At the r2SCAN+SOC level, rhombohedral CoMnN2 [No. 160] shows a Mn orbital magnetic moment (spin quantization axis along c) of 0.002 Bohr magnetons.

According to DFT-r2SCAN, SrIrPtAl5 [Imm2] has a main component Vzz of the EFG tensor at Ir of -4.58 ×10²¹ V/m² and an Ir-site field-gradient asymmetry parameter of 0.54.

According to DFT-r2SCAN, monoclinic Sc4CN [No. 12] has an intraband plasma frequency of 2.92 eV, a square root of the mean-square Fermi velocity of 3.38 ×10⁵ m/s, a product of resistivity and mean free path of 19.6 ×10⁻¹⁶ Ω m², a lowest plasma frequency ωp of 1.39 eV, an ωp,max of 3.44 eV and a resistivity × MFP along the best axis of 14.1 ×10⁻¹⁶ Ω m².

At the DFT-r2SCAN level, monoclinic CsKAuF6 [No. 8] shows a main component Vzz of the EFG tensor at Au of -25.2 ×10²¹ V/m², an Au-site field-gradient asymmetry parameter of 0.08, an Au quadrupolar coupling constant CQ (absolute value) of 333 MHz and an Au NQR frequency ν_NQR (highest line) of 167 MHz.

According to DFT-r2SCAN, orthorhombic PbHfS3 [No. 62] has a hole polaron effective mass of 1.3 m_0.

At the HSE06+SOC level, CB electrons in diindium pentatelluride(I) shows a thermoelectric power at 300 K and a carrier density of 1e+21 cm⁻³ of -17 μV/K.

According to HSE06+SOC, CB electrons in rhombohedral Bi2TeI [No. 166] has a max. power factor/τ (T = 300 K) of 1.2 ×10¹⁰ W/(m K² s), a max. power factor/τ (T = 600 K) of 4.2 ×10¹⁰ W/(m K² s) and a max. power factor/τ (T = 900 K) of 8.4 ×10¹⁰ W/(m K² s).

According to DFT-r2SCAN, monoclinic Ca2Pt2Zn3 [No. 12] has a main component Vzz of the EFG tensor at Pt of 24.6 ×10²¹ V/m² and a Pt-site field-gradient asymmetry parameter of 0.58.

According to DFT-r2SCAN, PtAgAu [C2/m] has a main component Vzz of the EFG tensor at Pt of -1.91 ×10²¹ V/m², a Pt-site field-gradient asymmetry parameter of 0.35, a main component Vzz of the EFG tensor at Au of -6.60 ×10²¹ V/m² and an Au-site field-gradient asymmetry parameter of 0.38.

At the r2SCAN+rVV10 level, Sm6IrBr10 [P-1] shows a V/N of 32.4 Å³ per atom.

At the HSE06+SOC level, In0.3125Al0.6875N/Al0.875Ga0.125N (substrate: GaN(0001)) (remark: this method failed a lab check: barrier for holes) shows a valence band step from Al0.875Ga0.125N to In0.3125Al0.6875N of 0.238 eV.

According to DFT-r2SCAN, W3Al/a-SiO2 (remark: a learned potential made the glass) has an unrelaxed work of adhesion of 1.248 J/m2.